{"formula": "substitutional C on the Si sublattice at the Σ9 (221)[11̄0] symmetric tilt boundary in fluorite CoSi₂", "case": "0.79 solute atoms per nm²", "xc": "r²SCAN", "d_min(C-Co) [angstrom]": 1.85, "d_min(C-Si) [angstrom]": 2.05, "net Bader charge of the C solute atom [e]": -1.33, "expansion normal to the boundary relative to the clean boundary [angstrom]": -0.06}